Calculated properties

When the Mg_Hf–H_i center in monoclinic hafnia (P21/c, monoclinic) (charge 0, spin 1/2, about C1 symmetry, nucleus: O with 1 Mg at 2.13 Å and 3 Hf at 2.14 to 2.22 Å, 2.6 Å from the atom with the most spin) is calculated with HSE06 (remark: this charge is never the stable one), the p-projected spin magnetization within the atom's PAW sphere is 0.024 electrons.
When N_i in alpha-aluminum oxide (charge +2, spin 1/2, about C1 symmetry, nucleus: O with 1 N at 1.37 Å and 3 Al at 1.97 to 2.15 Å, 1.37 Å from the atom with the most spin) is calculated with HSE06 (remark: a lower, rearranged state exists), the p-projected spin magnetization within the atom's PAW sphere is 0.050 electrons.
When the B_Si–V_O center in alpha-quartz silicon dioxide (P3221, trigonal) (charge 0, spin 1/2, about C1 symmetry, nucleus: O with 1 B at 1.36 Å and 1 Si at 1.62 Å, 3.55 Å from the atom with the most spin) is calculated with HSE06, the p-projected spin magnetization within the atom's PAW sphere is 0.006 electrons.
We ran HSE06 on the O_N–V_N center in β-silicon nitride (P63/m, hexagonal) (charge -1, spin 1/2, on the N site with 3 Si at a mean 1.73 Å and the N site with 3 Si at a mean 1.74 Å, about Cs symmetry, nucleus: N with 3 Si at 1.72 to 1.90 Å, 1.9 Å from the atom with the most spin, mean of 2 alike) and found that its p-projected spin magnetization within the atom's PAW sphere is 0.018 electrons.